{"compound": "tetragonal Ti₅Nb₂Au", "space_group": "I4/mmm", "system": "neutral Ti vacancy (next to 2 Au, 4 Nb and 2 Ti), cell size N_atoms = 32", "method": "r2SCAN", "average outward movement of the atoms coordinating the defect site [angstrom]": -0.208, "largest host-atom relaxation distance [angstrom]": 0.481}